DFT results

r2SCAN+U run on Mn2TeO6 (space group P21/c), element: Li finished: computed band gap once filled with Li = 1.82 eV
r2SCAN+U run on trirutile iron tellurate finished: computed band gap once filled with Li = 1.24 eV
r2SCAN+U run on vanadyl arsenate (space group Cc), element: Li finished: computed band gap once filled with Li = 1.58 eV
r2SCAN+U run on CuMnTeO6 (space group Pnn2), element: Li finished: computed band gap once filled with Li = 0.62 eV